formula	symmetry	system	method	remark	result
reaction Cu(C2H4)* → Cu* + C2H4* on Al/Cu-terminated η2-CuAl(001) (axes b < c < a)	-	-	rev-vdW-DF2	this method missed its lab check	forward activation barrier from the adsorbed reactant 0.60 eV
Ge(100)-(2×1), with one OH and one H on each dimer, and every OH on the same side of the row	-	reaction O-H* + Ta(NMe2)5 → O-Ta(NMe2)4* + HNMe2 (first ligand exchange), 1.28 nm² cell	r2SCAN+rVV10	-	change in activation energy on including ZPE, with the adsorbed state as the initial state -0.06 eV; ZPE correction to the transition state energy, referenced to the separated reactants -0.03 eV; zero-point energy correction to the adsorption energy before reaction 0.03 eV; ZPE correction to the reaction energy, separated reactants → separated products 0.02 eV
Sc-substituted polar orthorhombic Hf0.75Zr0.25O2 with Sc on 6.25% of cation sites and 1.56% of the O sites vacant to compensate it	-	zero stress, single Hf23Zr7Sc2O63 SQS, homogeneous polarization switching via Pbcm, O ions crossing the cation planes	r2SCAN+rVV10	-	mean anion shift relative to the cation sublattice 0.702 Å; Z* of an anion averaged over its travel -2.03 e
wurtzite AlN co-doped with Zn (16.7% of cation sites) and Ti (16.7% of cation sites)	-	(0001) film, 0% biaxial strain, one Al32Zn8Ti8N48 SQS, lowest-barrier unconstrained switching path found, 48 f.u.	r2SCAN meta-GGA	not checked against measurements	polarisation switching barrier 87.7 meV per formula unit
amorphous In-Zn-O with In:Zn = 2:1	-	O atom (neighbours Zn at 1.90 Å (which has 4 O), In at 2.07 Å (4 O), In at 2.10 Å (6 O); 3.11 Å from the defect) at an O vacancy holding two H (charge 0; as two H on metals; the missing O was bonded to 3 In and 1 Zn; nearest metals In at 2.0 Å, In at 2.1 Å, In at 2.4 Å, Zn at 2.7 Å and In at 3.3 Å)	r2SCAN meta-GGA	such values missed their lab check; a learned potential made the glass	¹⁷O quadrupolar coupling constant C_Q 4.39 MHz; EFG asymmetry parameter η 0.65
hexagonal lanthanum(III) oxide	P-3m1, trigonal	complex formed by a hafnium-on-lanthanum substitution and an oxygen interstitial, charge 0, spin 1/2, about Cs symmetry, nucleus: La with 7 O at 2.37 to 2.71 Å, 2.56 Å from the atom with the most spin, mean of 2 alike	DD-PBE0 on HSE06 geometries	this charge is never the stable one	Voronoi spin population of the atom -0.002 electrons
capture of a free electron by vapor-phase TaF5(PH3) with dissociation to TaF5⁻ + PH3	-	-	CCSD(T)//ωB97X-D3(BJ)	not checked against measurements	0 K thermochemical threshold energy -0.57 eV
HfAl3	I4/mmm, tetragonal	freestanding (112) thin film (t = 0.23 nm), D022-type, film of 1 atomic layer	r2SCAN meta-GGA	the relaxation wasn't fully converged; magnetic here, unlike the bulk, perhaps spuriously; functionals differ widely on its moments	Fermi-level DOS per atom 0.814 states/(eV atom)